First-principles data

An N atom (bonded to 3 Si at 1.71 to 1.78 Å; 4.8 Å from the defect's centre; 5.3 Å into the amorphous Si3N4 from the interface at the N face (000-1) of GaN) at an N vacancy (charge 0; spin moment 1 μB; 5.1 Å into the amorphous Si3N4 from the interface at the Ga face (0001) of GaN) in a stack of polar-oriented GaN with Si3N4 overlayers was studied in HSE (remark: one small model of the interface; includes a wider rearrangement of the stack; atoms move off their sites; a lower structure may be missing), where its intrinsic-atomic-orbital (IAO) charge of N (ground state) equals -1.12 e.
Mn on Ga's site next to S on N's site in wurtzite GaN in P63mc (net spin 3 μB at charge +2 and 4 μB at charge +1) was studied in DD-r²SCAN (remark: the pair isn't bound at some charges; such values missed their lab check), where its relaxation energy (charge +2, from the geometry of charge +1) equals 0.51 eV, its Huang Rhys factor (charge +2, from the geometry of charge +1) equals 11, its effective phonon energy (charge +2, along the +2/+1 configuration coordinate) equals 37 meV, its relaxation energy (charge +1, from the geometry of charge +2) equals 0.61 eV, its Huang Rhys factor (charge +1, from the geometry of charge +2) equals 13 and its effective phonon energy (charge +1, along the +2/+1 configuration coordinate) equals 40 meV.
the polar Pca2₁ phase of HfO2 with 12.5 cat.% Al and 6.25 cat.% W (stress-free, one quasi-random Hf26Al4W2O64 cell) was studied in r²SCAN+rVV10, where its density equals 9.739 g/cm³ and its effective polar phonon frequency equals 286 cm-1.
Within HSE06-D3(BJ)//r²SCAN+rVV10, the etch reaction FeF3(s) + CH4(g) → FeF2(CH3)(g) + HF(g) of FeF3 bulk in R-3c (remark: only r2SCAN+rVV10 has a lab check's verdict) is found to have an overall reaction energy per atom removed of 3.75 eV.